Calculated properties

ordered Mo0.5W0.5Ru2Ni2 (space group Amm2) by rev-vdW-DF2 (remark: doubtful: it includes the strain energy of another functional's geometry) => alloy formation enthalpy from the I4mm parent compounds MoRu2Ni2 and WRu2Ni2 -0.101 meV per atom